Computed values

La3PtCu intermetallic (C2/m), (0 1 0) slab, 8.1 Å film / r²SCAN / DOS within ~0.2 eV of E_F 0.945 states/eV per atom
CaCo2Si2N (I4/mmm) / r²SCAN / DOS within ~0.2 eV of E_F 0.581 states/eV per atom
VMoSe2Te2 (Pm), freestanding sheet, 3 layers / rVV10 / DOS within ~0.2 eV of E_F 0.603 states/eV per atom / spin polarization near the Fermi level -25.52 % / largest atomic spin magnetic moment 0.693 μ_B
ScZrIn intermetallic (P6_3/mmc), (10-10) slab, 8.6 Å film / HSE06 (remark: doubtful: the cells may differ in a second way, such as a distortion that only some of them made, so their differences needn't come from the stated change) / DOS within ~0.2 eV of E_F 0.776 states/eV per atom
GeSeTe (P3m1) / LDA / DOS within ~0.2 eV of E_F 0.563 states/eV per atom / Fermi velocity averaged over the Fermi surface 6.818 10⁵ m/s / polycrystalline shear modulus in the Voigt-Reuss-Hill approximation 9.52 GPa / isotropic Young's modulus in the Voigt–Reuss–Hill (VRH) scheme 26.83 GPa / single-crystal elastic constant C11 75.95 GPa / single-crystal elastic constant C12 49.52 GPa
MgIn2 intermetallic (Cm), (0 1 0) slab, 10.0 Å film / PBEsol (remark: doubtful) / DOS within ~0.2 eV of E_F 0.400 states/eV per atom
CmO2 (Fm-3m) / PBEsol+SOC (remark: doubtful) / DOS within ~0.2 eV of E_F 0.665 states/eV per atom
ScZnIn2 intermetallic (Cmcm), (0 0 1) slab, 7.4 Å film / r2SCAN+rVV10 (remark: doubtful) / DOS within ~0.2 eV of E_F 0.622 states/eV per atom
scandium indium telluride ScInTe2, (10-10) thin film, about 11 Å thick (on the ordered crystal's own axes), with Tl for the outermost In / PBEsol / DOS within ~0.2 eV of E_F 0.360 states/eV per atom
LaPdIn2 intermetallic (Cmcm), (0 0 1) slab, 14.9 Å film / r²SCAN / DOS within ~0.2 eV of E_F 0.545 states/eV per atom
SrCaAg intermetallic (C2/m), (0 0 1) slab, 14.5 Å film / r2SCAN+SOC / DOS within ~0.2 eV of E_F 0.810 states/eV per atom
IrCs2FCl5 (I4mm), (1 0 0) slab, 10.7 Å film / PBEsol / DOS within ~0.2 eV of E_F 0.786 states/eV per atom / spin polarization near the Fermi level -88.09 % / largest atomic spin magnetic moment 0.527 μ_B
NbMnCoGa, (110) film, about 10 Å thick / PBEsol / DOS within ~0.2 eV of E_F 0.648 states/eV per atom / spin polarization near the Fermi level -26.77 % / largest atomic spin magnetic moment 3.116 μ_B
Nb2Mo intermetallic (I4/mmm), (0 0 1) slab, 14.6 Å film / PBEsol / DOS within ~0.2 eV of E_F 1.032 states/eV per atom
Mg4Au2Sn intermetallic (R-3m) / MS-PBEl / DOS within ~0.2 eV of E_F 0.331 states/eV per atom
MgPt2Al intermetallic (P4/mmm) / r2SCAN+SOC / DOS within ~0.2 eV of E_F 0.241 states/eV per atom / Fermi velocity averaged over the Fermi surface 7.704 10⁵ m/s